Simulation summary

Q: What does HSE06 on r²SCAN geometries give for an O atom (bonded to 3 In; to 3 In and 1 Ga without the defect; 2.21 Å from the defect) at an O vacancy (charge +2; the missing O was bonded to 4 In; nearest metals In at 2.0 Å, In at 2.3 Å, In at 2.4 Å, In at 2.4 Å and Ga at 3.3 Å) in amorphous In-Ga-Zn-O (In:Ga:Zn = 3:1:2) (remark: such values missed their lab check; a learned potential made the glass; includes a lasting rearrangement of the glass)?
A: The nuclear quadrupole coupling constant C_Q of ¹⁷O is 4.57 MHz.

Task: estimate the r2SCAN meta-GGA result for the Ga vacancy at the As-core 30° Shockley partial in As1 Ga1 (space group #216) (Burgers vector 1/6⟨112⟩, line along ⟨110⟩, glide plane (111), core structure: glide set, with its core atoms paired along the line, one defect per 16.0 Å of line) (remark: this method missed its lab check in Si; includes the potential of a charged line, which depends on the cell).
Answer: binding energy to the dislocation (positive = attractive) at a Fermi level 0.1 eV above the VBM 1.24 eV and binding energy to the dislocation (positive = attractive) at a Fermi level 0.65 eV above the VBM 1.07 eV

Q: What does r²SCAN-D4//ωB97X-D3(BJ) give for the gas-phase dissociation InH(NMe3) → In(NMe3) + H (remark: not checked against measurements)?
A: The D_0 is 2.55 eV.

Task: estimate the HSE06 on r²SCAN geometries (VASP) result for Cu_i at a (4,1)-type SF on the (0001) plane in C1 Si1 (space group #186) (4H polytype, Zhdanov numbers counted towards the Si face, charge +1) (remark: not checked against measurements; uncertain by about 0.005 eV from the potential step across the fault).
Answer: ΔE_seg (most stable site in or adjacent to the polar fault vs. the side where the guest is lower in energy, < 0 if bound) 0.008 eV

Q: What does RPBE ΔSCF on r²SCAN+rVV10 geometries give for a surface Co atom (bonded to 9 Co, and to O of the adsorbate; 0.2 Å above the adsorbate-free surface's top heavy atom) beside intact adsorbed HCOOH on adsorbate-free Co(0001) (coverage 1.19 per nm²) (remark: about the mean of a spin-split line)?
A: The Co 2p3/2 CLS relative to the substrate component is -0.14 eV.

Q: What does r²SCAN-D4//ωB97X-D3(BJ) give for the gas-phase dissociation ZnF(OH) → Zn(OH) + F (remark: not checked against measurements)?
A: The D_0 is 5.21 eV.

Task: estimate the scalar-relativistic r²SCAN result for the vanadium–manganese neutral-atom pair in isolation (lowest electronic state found).
Answer: HOMO level at 1.1 Å separation -3.93 eV, HOMO level at 1.2 Å separation -3.98 eV, HOMO level at 1.3 Å separation -4.07 eV, HOMO level at 1.4 Å separation -4.21 eV, HOMO level at 1.5 Å separation -4.38 eV and HOMO level at 1.6 Å separation -4.23 eV

Q: What does LAK on r²SCAN geometries give for an In atom (neighbours O at 2.05, 2.05 and 2.14 Å; nearest metal Zn at 3.34 Å; 1.96 Å from the defect) with the most spin in its sphere at an O vacancy holding one H (charge 0; as H on metal; the missing O was bonded to 2 In and 2 Zn; nearest metals In at 2.0 Å, Zn at 2.0 Å, In at 2.2 Å, Zn at 2.7 Å and Ga at 3.6 Å) in amorphous In-Ga-Zn-O (In:Ga:Zn = 5:1:6) (remark: not checked against measurements; a learned potential made the glass; the isotropic part lacks core polarization; this form is never the stable one in HSE06)?
A: The isotropic ¹¹⁵In HFCC is 4913 MHz, the principal ¹¹⁵In hyperfine coupling constant of least magnitude is 4791 MHz, the intermediate-magnitude principal value of the ¹¹⁵In hyperfine tensor is 4793 MHz and the largest-magnitude eigenvalue of the In-115 hyperfine matrix is 5157 MHz.

Q: What does CCSD(T)//ωB97X-D3(BJ) give for the gas-phase dissociative electron attachment e⁻ + MoO(Me-amd) → MoO + Me-amd⁻ (Me-amd: N,N'-dimethylacetamidinato) (remark: not checked against measurements; some of this molecule's thresholds have a large triples correction)?
A: The reaction threshold energy from thermochemistry at 0 K is 2.95 eV.

Task: estimate the optB88-vdW//rev-vdW-DF2 result for the reaction Ti(CH3)Br3* + H* → TiBr3* + CH4* on Al-terminated Al3Ti(110) (remark: this method puts whole depositions too far uphill; the program warned about an electronic state).
Answer: reaction energy with each species adsorbed separately -0.25 eV

Task: estimate the scalar-relativistic ωB97M-V result for the sulfur–calcium neutral-atom pair in isolation (lowest electronic state found, head-on collision, by centre-of-mass energy) (remark: not checked against measurements).
Answer: distance of closest approach at 1000 eV 0.4495 angstrom and distance of closest approach at 3000 eV 0.2909 angstrom

Task: estimate the r2SCAN meta-GGA result for an added Na atom in a-TaN (relaxed from the largest voids, mean over sites) (remark: a learned potential made the glass).
Answer: Na Bader charge in the transition state for the lowest-barrier migration hop 0.80 e, Bader volume of Na at the saddle point of the lowest-barrier hop 6.6 Å^3, magnetic moment of Na at the easiest hop's saddle 0.0 μ_B and dNN(Na) at the saddle point of the lowest-barrier hop 2.09 angstrom